1. Mo₃Cr in Immm: rMS-RPBEl mean density of states in a window of roughly ±0.2 eV centred on E_F 0.633 states/eV per atom, mean magnitude of the group velocity on the Fermi surface 6.251 10⁵ m/s
2. WRu2Ni in P4/mmm: DFT-r2SCAN ΔH_f -0.03 eV/atom
3. Cu₂SnCl₆ in R3: r²SCAN+D3(BJ) ΔH_f -0.93 eV/atom
4. Ga₄SiO₈ in C2/m, +3% (001) biaxial strain: HISS calculated lowest direct band-gap energy E_dir 5.305 eV
5. ordered Sn₀.₆Si₀.₃Ge₀.₁ in R3m, at p = 3 GPa: DFT-HSE06 calculated lowest direct band-gap energy E_dir 0.274 eV
6. Sc₃RuLi₂ in P4/mmm: r²SCAN+rVV10 (remark: doubtful) total magnetic moment per atom 0.16 μB/atom
7. CdI2-type silicon disulfide, uniaxial [112̄0] strain of +2.25%, laterally clamped: optB88-vdW minimum optical phonon frequency ω_min at the Γ point (imaginary modes negative) 227.4 cm⁻¹
8. InGa3Te3S in P3m1, at 1.5 GPa: HSE06+D3 atomic volume 28.2 Å³ per atom